bare Ir(111), band of the bend of CH bonded to two C and Ru (the 5th highest in wavenumber of 6 such; 2 modes per cell) at the reacting site after the step RuCp2 → Ru(C5H5)* + C5H5*, 1.0 nm² cell | r2SCAN+rVV10 (remark: such values missed their lab check in r2SCAN+rVV10; the product may have lower forms) | harmonic wavenumber of the band's lowest mode 889 cm-1 | harmonic wavenumber of the band's highest mode 893 cm-1
GaAs(110) passivated with one OH group on every outermost Ga and one H atom on every outermost As, band of the rock of CH3 bonded to Si (the highest in wavenumber of 3 such; 3 modes per cell) at the reacting site after the step O-H* + SiMe3(NMe2) → O-SiMe3* + HNMe2, cell area 1.4 nm² | r2SCAN+rVV10 (remark: the product may have lower forms) | harmonic wavenumber of the band's lowest mode 845 cm-1 | harmonic wavenumber of the band's highest mode 866 cm-1 | harmonic wavenumber (as seen by a field normal to the surface) 846 cm-1 | harmonic wavenumber (as seen by a field parallel to the surface) 854 cm-1
ruthenium(0001) carrying a quarter monolayer of oxygen in hcp hollows, (2×2), band of the C-C stretch of CH bonded to two C and Ru (mixed with the bend of CH bonded to two C and Ru; the highest in wavenumber of 3 such; 3 modes per cell) at the reacting site after the step RuCp2 → C10H9Ru* + H* (RuCp2 dissociates at a C-H bond of a ring), cell area 1.0 nm² | r2SCAN+rVV10 (remark: such values missed their lab check in r2SCAN+rVV10; the product may have lower forms) | harmonic wavenumber of the band's lowest mode 1374 cm-1 | harmonic wavenumber of the band's highest mode 1395 cm-1
H-covered Si(001)-2×1, band of the bend of SnH bonded to three Si (2 modes per cell) at the reacting site before the step H* + H* → H2(g) (at neighbouring atoms of two dimers in one row (Si-H and Sn-H)), 2.4 nm² cell | r2SCAN+rVV10 | harmonic wavenumber of the band's lowest mode 453 cm-1 | harmonic wavenumber of the band's highest mode 459 cm-1
AlN(10-10) passivated with one NH2 group on every outermost Al and one H atom on every outermost N, band of the Hf-N stretch of N bonded to two C and Hf (mixed with the rock of CH3 bonded to N; 2 modes per cell) at the reacting site after the step N-H* + Hf(NMe2)4 → N-Hf(NMe2)3* + HNMe2, cell area 0.9 nm² | r2SCAN+rVV10 (remark: noisy force constants; the product may have lower forms) | harmonic wavenumber of the band's lowest mode 523 cm-1 | harmonic wavenumber of the band's highest mode 531 cm-1
clean W(110), band of the antisymmetric deformation of CH3 bonded to Si (2 modes per cell) at the reacting site after the step SiMe3(NMe2) → SiMe3* + NMe2*, cell area 1.1 nm² | r2SCAN+rVV10 (remark: such values missed their lab check in r2SCAN+rVV10; the product may have lower forms) | harmonic wavenumber of the band's lowest mode 1425 cm-1 | harmonic wavenumber of the band's highest mode 1437 cm-1
hydroxylated (001) surface of monoclinic HfO2 with 7.6 bridging OH groups per nm², band of the bend of OH bonded to two Hf (the 2nd highest in wavenumber of 3 such; 3 modes per cell) at the reacting site before the step O-H* + MoO2Cl2 → O-MoO2Cl* + HCl, cell area 1.1 nm² | r2SCAN+rVV10 (remark: such values missed their lab check in r2SCAN+rVV10) | harmonic wavenumber of the band's lowest mode 717 cm-1 | harmonic wavenumber of the band's highest mode 729 cm-1
clean Al(111), band of the skeletal bend at C bonded to O and Ru (mixed with the symmetric Ru-C stretch of C bonded to O and Ru; skeletal bend at Ru bonded to three Al and six C; the highest in wavenumber of 3 such; 2 modes per cell) at the reacting site after the step Ru(dmbd)(CO)3 → Ru(dmbd)(CO)2* + CO* (dmbd = 2,3-dimethylbutadiene), cell area 1.1 nm² | r2SCAN+rVV10 (remark: such values missed their lab check in r2SCAN+rVV10; the product may have lower forms) | harmonic wavenumber of the band's lowest mode 513 cm-1 | harmonic wavenumber of the band's highest mode 530 cm-1
SiO2(101) (α-cristobalite, 4.9 single silanols/nm²), band of the rock of CH3 bonded to N (the 3rd highest in wavenumber of 3 such; 4 modes per cell) at the reacting site after the step O-H* + HfCp(NMe2)3 → O-Hf(C5H5)(NMe2)2* + HNMe2, cell area 1.6 nm² | r2SCAN+rVV10 (remark: such values missed their lab check in r2SCAN+rVV10; the product may have lower forms) | harmonic wavenumber of the band's lowest mode 1071 cm-1 | harmonic wavenumber of the band's highest mode 1105 cm-1
hydroxyl-covered (0001) face of alpha-Al2O3 with 15.3 bridged OH groups/nm², band of the bend of OH bonded to two Al (the 3rd highest in wavenumber of 3 such; 4 modes per cell) at the reacting site after the step O-H* + (O)2HfCl2* → (O)3HfCl* + HCl (earlier: HfCl4 binds at O-H and loses Cl as HCl, then the grafted group loses Cl as HCl to another O-H), cell area 1.4 nm² | r2SCAN+rVV10 (remark: such values missed their lab check in r2SCAN+rVV10; the product may have lower forms; less sure, as it couples to atoms that were held) | harmonic wavenumber of the band's lowest mode 745 cm-1 | harmonic wavenumber of the band's highest mode 789 cm-1 | harmonic wavenumber (as seen by a field normal to the surface) 775 cm-1 | harmonic wavenumber (as seen by a field parallel to the surface) 762 cm-1
clean Ag(111), band of the umbrella of CH3 bonded to N (mixed with the antisymmetric deformation of CH3 bonded to Si; 2 modes per cell) at the reacting site after the step SiMe3(NMe2) → SiMe3* + NMe2*, cell area 1.2 nm² | r2SCAN+rVV10 (remark: such values missed their lab check in r2SCAN+rVV10; the product may have lower forms) | harmonic wavenumber of the band's lowest mode 1412 cm-1 | harmonic wavenumber of the band's highest mode 1437 cm-1
zinc-blende ZnS(110) slab bearing two intact H2S, one SH and one H for every three surface Zn atoms, band of the antisymmetric deformation of CH3 bonded to Si (6 modes per cell) at the reacting site after the step S-H* + SiMe3(NMe2) → S-SiMe3* + HNMe2, cell area 1.2 nm² | r2SCAN+rVV10 (remark: the product may have lower forms) | harmonic wavenumber of the band's lowest mode 1416 cm-1 | harmonic wavenumber of the band's highest mode 1452 cm-1 | harmonic wavenumber (as seen by a field normal to the surface) 1439 cm-1 | harmonic wavenumber (as seen by a field parallel to the surface) 1434 cm-1
H-terminated Si0.5Ge0.5(100)-(2×1) (one H per dimer atom), band of the symmetric N-C stretch of CH3 bonded to N (3 modes per cell) at the reacting site after the step Si-H* + Hf(NMe2)4 → Si-Hf(NMe2)3* + HNMe2, cell area 1.2 nm² | r2SCAN+rVV10 (remark: one random arrangement of the alloy; the product may have lower forms) | harmonic wavenumber of the band's lowest mode 956 cm-1 | harmonic wavenumber of the band's highest mode 971 cm-1 | harmonic wavenumber (as seen by a field normal to the surface) 965 cm-1 | harmonic wavenumber (as seen by a field parallel to the surface) 959 cm-1
bare Mo(110), band of the antisymmetric deformation of CH3 bonded to N (the higher in wavenumber of 2 such; 2 modes per cell) at the reacting site before the step NMe2* → NMe* + CH3* (earlier: NMe2 is adsorbed alone), 1.1 nm² cell | r2SCAN+rVV10 (remark: such values missed their lab check in r2SCAN+rVV10) | harmonic wavenumber of the band's lowest mode 1466 cm-1 | harmonic wavenumber of the band's highest mode 1477 cm-1
β-Si3N4(0001) with 6.0 NH2 and 6.0 NH per nm², band of the Si-N stretch of NH2 bonded to Si (mixed with the motion of the slab's own bonds; rock of NH2 bonded to Si; 5 modes per cell) at the reacting site after the step N-H* + HfI4 → N-HfI3* + HI, 1.5 nm² cell | r2SCAN+rVV10 (remark: such values missed their lab check in r2SCAN+rVV10; the product may have lower forms) | harmonic wavenumber of the band's lowest mode 840 cm-1 | harmonic wavenumber of the band's highest mode 873 cm-1 | harmonic wavenumber (as seen by a field normal to the surface) 868 cm-1 | harmonic wavenumber (as seen by a field parallel to the surface) 853 cm-1
amorphous InGaZnO4 with 6.9 OH per nm², band of the C-C stretch of CH3 bonded to C (mixed with the rock of CH3 bonded to C; skeletal bend at C bonded to three C and N; the highest in wavenumber of 3 such; 2 modes per cell) at the reacting site before the step O-H* + O-SiH2(NHtBu)* → (O)2SiH2* + tBuNH2 (earlier: SiH2(NHtBu)2 binds at O-H and loses NHtBu as tBuNH2), 1.2 nm² cell | r2SCAN+rVV10 (remark: such values missed their lab check in r2SCAN+rVV10; one small patch, and a learned potential made the glass) | harmonic wavenumber of the band's lowest mode 1237 cm-1 | harmonic wavenumber of the band's highest mode 1243 cm-1
clean Ta(110), band of the bend of CH bonded to two C and two Ta (mixed with the C-C stretch of CH bonded to two C and two Ta; the 6th highest in wavenumber of 9 such; 3 modes per cell) at the reacting site after the step RuCp2 → Ru(C5H5)* + C5H5*, cell area 1.2 nm² | r2SCAN+rVV10 (remark: such values missed their lab check in r2SCAN+rVV10; the product may have lower forms) | harmonic wavenumber of the band's lowest mode 865 cm-1 | harmonic wavenumber of the band's highest mode 903 cm-1
Ge(001)-(2×1) surface terminated with hydrogen except at the reaction site, band of the antisymmetric Ge-H stretch of GeH3 bonded to Ge (4 modes per cell) at the reacting site after the step Ge2H6(g) → GeH3* + GeH3* (at the two atoms of one dimer (bare Ge and bare Ge)), cell area 2.6 nm² | r2SCAN+rVV10 (remark: the product may have lower forms) | harmonic wavenumber of the band's lowest mode 2135 cm-1 | harmonic wavenumber of the band's highest mode 2144 cm-1